{"compound": "Sc₃RhIn₂AlGe₂", "space_group": "Amm2", "method": "DFT (r2SCAN)", "CIE 1976 lightness": 75, "CIELAB a*": 0.00, "b* (CIELAB color)": -3, "C*_ab": 3}
{"compound": "DyNiC2", "space_group": "Amm2", "method": "DFT (r2SCAN)", "zz component of the Ni electric-field-gradient tensor in its principal axis system [×10²¹ V/m²]": -0.90, "η of the EFG at Ni": 0.74, "magnitude of the Ni quadrupole coupling constant [MHz]": 3.54, "max. NQR freq. (Ni) [MHz]": 1.92, "zz component of the C electric-field-gradient tensor in its principal axis system [×10²¹ V/m²]": -2.82, "η of the EFG at C": 0.27}
{"compound": "Cs₂Au₂Se₃", "space_group": "C2/c", "method": "r2SCAN+rVV10", "46 component of the elastic stiffness tensor in Voigt notation [GPa]": 1.7}
{"compound": "Zn5Al", "space_group": "Cmmm", "method": "DFT (r2SCAN)", "wavelength of the reflectance dip [nm]": 510, "reflectance at the dip [%]": 73}
{"compound": "Cs₂HgB₉Se₉", "space_group": "P1̄", "method": "DFT (r2SCAN)", "effective mass of holes at an angle of 3° to [011] [m0]": 1.2, "effective mass of holes at an angle of 16° to [011̄] [m0]": 7.7, "hole effective mass at 15° from the normal to the bc plane [m0]": 29}
{"compound": "Sc₂Ni₁₂Ge₇", "space_group": "P6̄", "method": "DFT (r2SCAN)", "free-carrier plasma frequency [eV]": 2.11, "root mean square (RMS) electron velocity on the Fermi surface [×10⁵ m/s]": 2.48, "figure of merit ρ_0λ [×10⁻¹⁶ Ω m²]": 29.0, "ω_p,min [eV]": 1.85, "largest principal value of ω_p [eV]": 2.56, "electrical resistivity times electron mean free path (ρ·λ) for transport along the best axis [×10⁻¹⁶ Ω m²]": 21.9}
{"compound": "barium metavanadate", "space_group": "P3̄1m", "method": "DFT (r2SCAN)", "ΔE_hull [meV/atom]": 94, "cohesive energy of the solid [eV/atom]": 5.91, "density ρ [g/cm3]": 4.54}
{"compound": "V2MnAl", "space_group": "Immm", "method": "DFT (r2SCAN)", "optical reflectivity R at 450 nm [%]": 56, "optical reflectivity R at 550 nm [%]": 56, "optical reflectivity R at 633 nm [%]": 54, "optical reflectivity R at 650 nm [%]": 54}